With GGA-PBEsol, we obtain for Al4NP2As [R3m, no. 160] a heat of formation of -0.50 eV/atom. Calculations on ordered Hf0.5Zr0.5WO4 [C222, no. 21] with SCAN (remark: doubtful: it includes the strain energy of another functional's geometry) yield a heat of formation of -2.67 eV/atom.